Crystal; Symmetry; Case; Method; Remark; Result; lab value
scheelite-type YAsO4; -; -; DFT-r2SCAN; -; "theoretical band gap volume deformation potential -6.09 eV; bandgap shift per unit pressure 38.6 meV per GPa; theoretical hydrostatic deformation potential of the lowest direct gap (dE_g^dir/dlnV) -6.09 eV"; -
tetragonal Ni3CuBe2; P4/mmm; -; r2SCAN+rVV10, for the best-conducting or the mean polarisation; above a zero of ε1 at 4.52 eV that is too damped to count; lowest plasmon energy (best-conducting or mean polarization) 16.57 eV; -
hexagonal Sm3WO6(BO3); P6_3; -; r2SCAN+rVV10; -; "ρ_calc 7.59 g/cm^3; E_hull (compound itself excluded from the hull) -17 meV atom⁻¹"; -
Ta6W3Re; P21/m; -; r2SCAN, intrinsic part, bands filled at 300 K; -; spin Hall conductivity σSH from the r2SCAN meta-GGA -394 ħ/e S/cm; -
tetragonal Mn2Pd3; I4/mmm; -; r2SCAN, with independent particles; -; "imaginary refractive index k of the film at 193 nm 1.75; real part of the film's complex refractive index at 193 nm 1.07; film thickness required to reach an optical density of 3 at 193 nm 64 nm"; -
orthorhombic CuNiMnO4; Imma; -; r2SCAN+U; -; net spin moment 0.6 Bohr magnetons per atom; -
orthorhombic ErZn2; Imma; -; DFT-r2SCAN; -; bulk modulus B0 78 GPa; -
fergusonite LaNbO4; C2/c; -; r2SCAN+rVV10; -; formation enthalpy -3.5 eV atom⁻¹; -
orthorhombic Fe6GaAl5; Cmmm; -; DFT-r2SCAN; -; bulk modulus B0 140 GPa; -
orthorhombic TmGaO3; Pnma; -; DFT-r2SCAN; -; "ρ_calc 8.93 g/cm^3; E_hull (compound itself excluded from the hull) 30 meV atom⁻¹"; -
tetragonal Ba5Hf4S13; I4/mmm; -; DFT-HSE06; -; theoretical bandgap 1.4 eV; -
orthorhombic Hf2TiN; Immm; (105) surface; DFT-r2SCAN; -; electron work function 3.3 eV; -
Pd7Se4; P21212; -; DFT-r2SCAN; -; formation enthalpy -0.3 eV atom⁻¹; -
Ba3OTe2; P4/nmm; wavelength: 248, thickness: 2000, diameter: 80, bias: 5, gap: HSE06, bands: semilocal; a photodiode's simulation (drift-diffusion, with HSE06's gap and AMSET on r2SCAN's bands); -; "photodiode 3 dB bandwidth 0.98 GHz; QE at 248 nm 100 %; η × f_3dB 0.98 GHz; saturation photocurrent per unit area 64.2 A/cm²"; -
zircon-type LuVO4; I4_1/amd; -; DFT-HSE06; -; "theoretical Eg (direct) 4.59 eV; ρ_calc 6.26 g/cm^3; E_hull (compound itself excluded from the hull) -192 meV atom⁻¹"; band gap = 3.8 eV (single crystal), density = 6.266 g/cm³ (zircon-type, single crystal, 296 K, X-ray density, single-crystal X-ray diffraction)
hexagonal SrZnOTe; P6_3mc; -; DFT-HSE06; -; theoretical Eg (direct) 2.89 eV; -
SnNb2O6; C2/c; element: O; r2SCAN, initial state alone; -; "mean O 1s core-electron binding energy (CEBE) neglecting final-state effects 528.06 eV; range of initial-state O 1s binding energies across sites 0.10 eV"; -
cubic CdIn2S4; -; -; an optimally tuned hybrid (PBE-based); -; "short-range HFX fraction αSR (tuned) 24.3 %; spread of the Wannier function used for tuning 2.65 Å²"; -
tetragonal scheelite BiVO4; -; -; DFT-HSE06; -; theoretical bandgap 3.3 eV; -
Tl2BaTe2; P-3m1; -; r2SCAN+rVV10; -; "ρ_calc 6.64 g/cm^3; E_hull (compound itself excluded from the hull) 50 meV atom⁻¹; atomization energy per atom 3.39 eV atom⁻¹"; -
monoclinic CsBSe3; P2_1/c; -; an optimally tuned hybrid (PBE-based); -; "short-range HFX fraction αSR (tuned) 36.8 %; spread of the Wannier function used for tuning 2.88 Å²"; -
cubic Ba3GaO; Pm-3m; -; r2SCAN+rVV10; -; bulk modulus B0 37 GPa; -
rhombohedral PbGe2I6; R-3m; -; HSE06+D3; -; formation enthalpy -0.4 eV atom⁻¹; -
hexagonal InGa3Se4; P6_3mc; -; r2SCAN+rVV10; -; formation enthalpy -0.7 eV atom⁻¹; -
rhombohedral Ti8C3N4; R-3m; -; DFT-r2SCAN; -; formation enthalpy -1.5 eV atom⁻¹; -
tetragonal ScTiSn; P4/nmm; -; r2SCAN+rVV10; -; net spin moment 0.0 Bohr magnetons per atom; -
orthorhombic Au5CdAl2; Immm; (103) surface; DFT-r2SCAN; -; surface energy 0.7 J/m^2; -
tetragonal Al5Si; P4/mmm; -; DFT-r2SCAN; -; mean atomic volume 16 Å³/atom; -
monoclinic Ag2In2Te3Se; C2; -; r2SCAN+rVV10; -; "elastic shear modulus 13 GPa; Young's modulus E 37 GPa"; -
monoclinic Th(TeO3)2; P2_1/c; -; DFT-r2SCAN; -; theoretical bandgap 4.2 eV; -
orthorhombic MgCd3S4; Pmn2_1; -; DFT-HSE06; -; net spin moment 0.0 Bohr magnetons per atom; -
Li2CdGeS4; Pmn21; -; r2SCANh; -; formation enthalpy -1.0 eV atom⁻¹; -